| Formula | Space group | Theory | Remark | ΔHf [eV per atom] |
|---|---|---|---|---|
| Y2Ti2GeSi | P4mm, No. 99 | HSE06 | doubtful: it includes the strain energy of another functional's geometry | -0.8 |
| Mg2Zn2S3Te | Cmmm, No. 65 | HSE06 | - | -0.9 |
| BaZnOTe | P6_3mc, No. 186 | MACE-MPA-0+D3(BJ) (machine-learned potential) | - | -1.7 |
| Mg2Zn4Sb3As | Cm, No. 8 | r²SCAN | doubtful: it includes the strain energy of another functional's geometry | -0.2 |
| Cu2CdGeSe2Te2 | Fmm2 | PET-OMat-S (machine-learned potential) | - | -0.2 |
| Mo2In3Sb | Fmm2, No. 42 | SOGGA11 | - | 0.1 |
| Mo4IrPt3 | Amm2, No. 38 | HSE06 | - | -0.4 |
| FeC2N2SeS | Cm, No. 8 | LDA | not the ground state; doubtful: it includes the strain energy of another functional's geometry | 0.3 |
| CaAl2P2 | R-3m, No. 166 | RPA@r2SCAN | - | -0.9 |
| CdSiN2 | R-3m, No. 166 | PBEsol | - | 0.4 |
| Na2K3Br5 | C2/m | MACE-MPA-0 (machine-learned potential) | - | -1.8 |
| Y6Ru4AgAu | I4/mmm, No. 139 | vdW-DF3-opt1 | - | -0.5 |
| BaZrPt | P4/nmm | mBEEF | - | -0.8 |
| TaAu5 | P4/mmm, No. 123 | PBEsol | - | -0.1 |
| PtAlSi | F-43m, No. 216 | r2SCAN+rVV10 | - | -0.8 |
| HfAgSn2 | P4/mmm, No. 123 | LDA | doubtful: it includes the strain energy of another functional's geometry | -0.2 |
| In3ScO6 | R-3, No. 148 | r²SCAN | - | -2.3 |
| Ga5SbAs4 | I-4m2, No. 119 | MS-PBEl | - | -0.3 |
| Ta3Nb3As3SbP2 | C2 | PET-OMat-S (machine-learned potential) | - | -0.6 |
| BiTe2 | C2/m, No. 12 | PET-OMat-S (machine-learned potential) | - | -0.1 |
| Mg2ZrO4 | Imma | r²SCAN | - | -3.2 |
| Cs4SnPb3Sb4 | P3m1 | r²SCAN | - | -0.5 |
| FrGaO2 | I-42d, No. 122 | PBEsol | - | -1.8 |
| Zr2TaN3 | Immm | r²SCAN | - | -1.6 |